Computed values

SmCuSi (space group P63/mmc)
functional: HSE06
remark: 4f levels left out
calculated VBM–CBM gap: 0.0 eV